First-principles data

HSE06 run on Pt13Ag3 intermetallic (P-6m2), neutral platinum vacancy (next to 2 Ag and 10 Pt), supercell of 48 atoms, under platinum-rich conditions (remark: doubtful: it includes the strain energy of another functional's geometry) finished: E_f = 1.20 eV
r2SCAN run on yttrium rhodium tin phosphide (YRh5SnP2) (P4/mmm) finished: a = 4.014 Å, c = 8.596 Å